DFT results

Formula; Space group; Case; Method; Remark; Isotropic hyperfine coupling constant of ¹⁷⁷Hf [MHz]; Axial part (A∥ − A_iso)/2 of the ¹⁷⁷Hf hyperfine tensor [MHz]
monoclinic HfO₂; No. 14; (F(O)–Lu(Hf)) defect complex, charge -1, spin 1/2, on the O site with 3 Hf at a mean 2.08 Å, about C1 symmetry, nucleus: Hf with 6 O at 2.07 to 2.28 Å and 1 F at 2.16 Å, with the most spin; r²SCAN on HSE06 geometries; "hardly checked against measurements for such a metal; the orbital term is left out, and may be large; the isotropic part lacks core polarization"; -13.1; 5.53